DFT results

hexagonal RhSrAs (space group P6₃/mmc) | PET-OMat-S (machine-learned potential) | shear modulus (VRH average) 25.62 GPa | isotropic Young's modulus in the Voigt–Reuss–Hill (VRH) scheme 68.16 GPa | stiffness matrix element C11 131.5 GPa | stiffness matrix element C12 87.52 GPa | stiffness matrix element C13 33.89 GPa | stiffness matrix element C33 77.69 GPa
In3GaSb3As (space group Pm) | PET-MAD-S 1.6 (machine-learned potential) | shear modulus (VRH average) 16.55 GPa | isotropic Young's modulus in the Voigt–Reuss–Hill (VRH) scheme 43.66 GPa | ω_max(Γ) of the simulation cell 218.2 1/cm | ΔH_mix relative to In₃GaAs₄ (Amm2) and In₃GaSb₄ (Amm2) 11.61 meV atom⁻¹ | Hill-averaged Poisson ratio 0.319 | empirically predicted hardness H_V 2.499 GPa
BiSbSe2Cl2 (space group Pm) | r2SCAN+D3(BJ) | shear modulus (VRH average) 9.64 GPa | isotropic Young's modulus in the Voigt–Reuss–Hill (VRH) scheme 24.85 GPa | ΔH_mix relative to SbSeCl (P21/m) and BiSeCl (P21/m) 1.135 meV atom⁻¹ | Hill-averaged Poisson ratio 0.288
monoclinic Ga₂Mn₂Sc₂C (space group C2/m) | MACE-MPA-0 (machine-learned potential) | shear modulus (VRH average) 49.81 GPa | isotropic Young's modulus in the Voigt–Reuss–Hill (VRH) scheme 127.4 GPa | Hill-averaged Poisson ratio 0.279 | longitudinal wave speed c_L in a polycrystal 5.356 km/s | shear sound speed (polycrystalline) 2.965 km/s | elastic-constant Debye temperature T_D 401.4 K
orthorhombic MgCs₂BrCl₃ (space group Immm) | HSE06 | shear modulus (VRH average) 8.26 GPa | isotropic Young's modulus in the Voigt–Reuss–Hill (VRH) scheme 21.40 GPa | ΔH_mix relative to Cs₂MgCl₄ (I4/mmm) and Cs₂MgBr₄ (I4/mmm) 15.88 meV atom⁻¹ | Hill-averaged Poisson ratio 0.295 | longitudinal wave speed c_L in a polycrystal 2.914 km/s | shear sound speed (polycrystalline) 1.570 km/s
trigonal TlAgGeF₆ (space group P312) | SevenNet-0 (machine-learned potential) | shear modulus (VRH average) 4.60 GPa | isotropic Young's modulus in the Voigt–Reuss–Hill (VRH) scheme 12.84 GPa | stiffness matrix element C11 38.95 GPa | stiffness matrix element C12 32.44 GPa | stiffness matrix element C13 12.31 GPa | stiffness matrix element C33 20.13 GPa
MnSb2 (space group Pa-3) | SevenNet-0 (machine-learned potential) | shear modulus (VRH average) 26.33 GPa | isotropic Young's modulus in the Voigt–Reuss–Hill (VRH) scheme 68.11 GPa | stiffness matrix element C11 96.48 GPa | stiffness matrix element C12 34.11 GPa | stiffness matrix element C44 23.51 GPa | Hill-averaged Poisson ratio 0.293
orthorhombic Cu₅Au₆Ni (space group Immm) | PET-OMat-S (machine-learned potential) | shear modulus (VRH average) 29.07 GPa | isotropic Young's modulus in the Voigt–Reuss–Hill (VRH) scheme 81.67 GPa | Hill-averaged Poisson ratio 0.405 | longitudinal wave speed c_L in a polycrystal 3.526 km/s | shear sound speed (polycrystalline) 1.411 km/s | elastic-constant Debye temperature T_D 194.0 K
orthorhombic Cd₄SSeTe₂ (space group Amm2) | Stillinger-Weber (force field) | shear modulus (VRH average) 25.35 GPa | isotropic Young's modulus in the Voigt–Reuss–Hill (VRH) scheme 64.72 GPa | Hill-averaged Poisson ratio 0.276 | longitudinal wave speed c_L in a polycrystal 3.808 km/s | shear sound speed (polycrystalline) 2.117 km/s | elastic-constant Debye temperature T_D 226.1 K
orthorhombic Pd₂PtFe₃ (space group Pmmm) | EAM (force field) | shear modulus (VRH average) 57.40 GPa | isotropic Young's modulus in the Voigt–Reuss–Hill (VRH) scheme 155.8 GPa | Hill-averaged Poisson ratio 0.357 | longitudinal wave speed c_L in a polycrystal 4.615 km/s | shear sound speed (polycrystalline) 2.177 km/s | elastic-constant Debye temperature T_D 309.0 K
trigonal In₂Ti₆N (space group P3̄m1) | PET-OMat-S (machine-learned potential) (remark: doubtful: the cell is unstable against strain in DFT) | shear modulus (VRH average) 57.83 GPa | isotropic Young's modulus in the Voigt–Reuss–Hill (VRH) scheme 148.6 GPa | stiffness matrix element C11 188.4 GPa | stiffness matrix element C12 75.83 GPa | stiffness matrix element C13 71.12 GPa | stiffness matrix element C33 228.2 GPa
rhombohedral Bi₂CuK₅ (space group R3̄m) | PBEsol | shear modulus (VRH average) 4.39 GPa | isotropic Young's modulus in the Voigt–Reuss–Hill (VRH) scheme 12.01 GPa | stiffness matrix element C11 29.25 GPa | stiffness matrix element C12 12.56 GPa | stiffness matrix element C13 3.47 GPa | stiffness matrix element C33 39.99 GPa
orthorhombic AgBaO₂ (space group Cmmm) | MACE-MPA-0 (machine-learned potential) | shear modulus (VRH average) 42.42 GPa | isotropic Young's modulus in the Voigt–Reuss–Hill (VRH) scheme 107.1 GPa | stiffness matrix element C11 169.8 GPa | stiffness matrix element C12 64.34 GPa | stiffness matrix element C13 31.37 GPa | stiffness matrix element C33 109.5 GPa
hexagonal Pt₅Co (space group P6̄2m) | MEAM (force field) | shear modulus (VRH average) 78.00 GPa | isotropic Young's modulus in the Voigt–Reuss–Hill (VRH) scheme 213.2 GPa | stiffness matrix element C11 384.3 GPa | stiffness matrix element C12 222.8 GPa | stiffness matrix element C13 196.5 GPa | stiffness matrix element C33 397.9 GPa
cubic Cu₄RhTa (space group F4̄3m) | MACE-MPA-0 (machine-learned potential) | shear modulus (VRH average) 85.53 GPa | isotropic Young's modulus in the Voigt–Reuss–Hill (VRH) scheme 224.6 GPa | stiffness matrix element C11 321.1 GPa | stiffness matrix element C12 139.4 GPa | stiffness matrix element C44 82.14 GPa | ω_max(Γ) of the simulation cell 332.3 1/cm
orthorhombic Pt₅RhTa₆ (space group Immm) | PET-OMat-S (machine-learned potential) | shear modulus (VRH average) 112.7 GPa | isotropic Young's modulus in the Voigt–Reuss–Hill (VRH) scheme 291.1 GPa | Hill-averaged Poisson ratio 0.291 | longitudinal wave speed c_L in a polycrystal 4.567 km/s | shear sound speed (polycrystalline) 2.479 km/s | elastic-constant Debye temperature T_D 324.6 K
tetragonal Mo₅W₂ (space group I4/mmm) | EAM (force field) | shear modulus (VRH average) 131.3 GPa | isotropic Young's modulus in the Voigt–Reuss–Hill (VRH) scheme 341.6 GPa | stiffness matrix element C11 476.6 GPa | stiffness matrix element C12 189.9 GPa | stiffness matrix element C13 190.1 GPa | stiffness matrix element C33 476.6 GPa
orthorhombic CdZnPt₈Mg₆ (space group Cmmm) | MACE-MPA-0 (machine-learned potential) | shear modulus (VRH average) 58.29 GPa | isotropic Young's modulus in the Voigt–Reuss–Hill (VRH) scheme 152.4 GPa | ω_max(Γ) of the simulation cell 318.9 1/cm | ΔH_mix relative to Mg₃Pt₄Zn (I4/mmm) and Mg₃Pt₄Cd (I4/mmm) 4.825 meV atom⁻¹ | Hill-averaged Poisson ratio 0.307 | longitudinal wave speed c_L in a polycrystal 4.128 km/s
In4GaAs5 (space group I-4) | MACE-MPA-0 (machine-learned potential) | shear modulus (VRH average) 22.37 GPa | isotropic Young's modulus in the Voigt–Reuss–Hill (VRH) scheme 58.96 GPa | stiffness matrix element C11 77.87 GPa | stiffness matrix element C12 38.39 GPa | stiffness matrix element C13 45.62 GPa | stiffness matrix element C33 71.43 GPa
monoclinic Al₂Ga₃N₂SbP₂ (space group Cm) | PET-OMat-S (machine-learned potential) | shear modulus (VRH average) 52.84 GPa | isotropic Young's modulus in the Voigt–Reuss–Hill (VRH) scheme 132.6 GPa | ω_max(Γ) of the simulation cell 666.6 1/cm | ΔH_mix relative to Ga₃Al₂N₂P₃ (Cm) and Ga₃Al₂N₂Sb₃ (Cm) 16.33 meV atom⁻¹ | Hill-averaged Poisson ratio 0.255 | longitudinal wave speed c_L in a polycrystal 5.990 km/s
Al2In2PAsSb2 (space group Amm2) | PET-OMat-S (machine-learned potential) | shear modulus (VRH average) 27.13 GPa | isotropic Young's modulus in the Voigt–Reuss–Hill (VRH) scheme 69.13 GPa | ω_max(Γ) of the simulation cell 343.9 1/cm | ΔH_mix relative to Al₄PAsSb₂ (Amm2) and In₄PAsSb₂ (Amm2) 12.07 meV atom⁻¹ | Hill-averaged Poisson ratio 0.274 | empirically predicted hardness H_V 4.096 GPa
hexagonal Ti₃Hf₃Ge₂Si (space group P6̄2m) | PET-OMat-S (machine-learned potential) | shear modulus (VRH average) 75.90 GPa | isotropic Young's modulus in the Voigt–Reuss–Hill (VRH) scheme 192.0 GPa | stiffness matrix element C11 229.8 GPa | stiffness matrix element C12 89.50 GPa | stiffness matrix element C13 96.26 GPa | stiffness matrix element C33 200.7 GPa
Hf3CuGa3 (space group C2/m) | SevenNet-l3i5 (machine-learned potential) | shear modulus (VRH average) 35.01 GPa | isotropic Young's modulus in the Voigt–Reuss–Hill (VRH) scheme 95.99 GPa | Hill-averaged Poisson ratio 0.371
Fe2Co5Ni2Pd3 (space group C2/m) | EAM (force field) | shear modulus (VRH average) 51.97 GPa | isotropic Young's modulus in the Voigt–Reuss–Hill (VRH) scheme 140.9 GPa | ω_max(Γ) of the simulation cell 275.4 1/cm | ΔH_mix relative to Fe₂Co₅Ni₅ (C2/m) and Fe₂Co₅Pd₅ (C2/m) 13.12 meV atom⁻¹ | Hill-averaged Poisson ratio 0.355 | longitudinal wave speed c_L in a polycrystal 4.936 km/s